DFT results

| Compound | Space group | System | experiment | Functional | Remark | Surface energy σ [J/m^2] |
|---|---|---|---|---|---|---|
| Al4GaN5 | I-4m2, #119 | (1 0 0)-oriented surface | - | r2SCAN | - | 2.42 |
| Hg5Ba | P6/mmm, #191 | (10-11)-oriented surface | - | r2SCAN | perhaps lowered by a distortion | 0.33 |
| NOF3 | Pnma, #62 | (2 0 1)-oriented surface | - | r2SCAN+rVV10 | - | 0.08 |
| Cd3Te2S | Cmc2_1, #36 | (1 1 0)-oriented surface | - | r2SCAN | - | 0.28 |
| wurtzite ZnSe | - | (10-10)-oriented surface | ZnSe (F-43m): surface energy = 0.6 J/m² ((110) face, fracture energy, fracture experiments) | r2SCAN | - | 0.38 |
| ZrNb9 | P4/m | (210) surface | - | r2SCAN | - | 2.15 |
| Ta3B2 | P4/mbm | (210) surface | - | r2SCAN | - | 3.57 |
| Sn2Ag2Ba | I4/mmm, #139 | (1 0 2)-oriented surface | - | r2SCAN | - | 0.67 |
| La2SrBaO4 | P4/mmm, #123 | (0 0 1)-oriented surface | - | r2SCAN | - | 0.44 |
| Pt3Co2 | I4/mmm, #139 | (0 0 1)-oriented surface | - | r2SCAN | - | 1.64 |
| InNaS2 | R-3m, #166 | (10-14)-oriented surface | - | r2SCAN | - | 0.34 |
| Na2SbBr5 | C2 | (010) surface | - | r2SCAN+rVV10 | - | 0.19 |
| SnRhMgSc | F-43m, #216 | (3 1 0)-oriented surface | - | PBEsol | - | 1.05 |
| Ga4Si3O12 | I-42d, #122 | (1 0 3)-oriented surface | - | r2SCAN | - | 1.17 |
| Sn3MoTa6Hf2 | Cccm, #66 | (1 3 0)-oriented surface | - | r2SCAN | - | 2.11 |
| NaAg3Bi2Ni4V6O24 | P-1 | (010) surface | - | r2SCAN+U | perhaps lowered by a distortion | 0.60 |
| Fe4Ti3SiTe2 | P3m1, #156 | (10-11)-oriented surface, NSP calculation | - | r2SCAN+rVV10 | may be polar | 2.43 |
| HgCdIn4Se8 | F-43m | (100) surface | - | r2SCAN | - | 0.33 |
| MoScBC | Cmcm, #63 | (1 3 1)-oriented surface | - | PBEsol | - | 2.27 |
| Ni2Pt | Immm | (010) surface | - | r2SCAN | - | 2.16 |
| Co5Te8 | P-3m1, #164 | (01-11)-oriented surface | - | r2SCAN | - | 0.49 |
| Be4Cu3Pt | I4/mmm, #139 | (1 0 0)-oriented surface | - | r2SCAN | - | 1.82 |
| Fe5SiB2 | I4/mcm, #140 | (1 1 4)-oriented surface | - | r2SCAN | - | 2.48 |
| CoMn2N3 | P-3m1 | (10-12) surface | - | r2SCAN | - | 0.89 |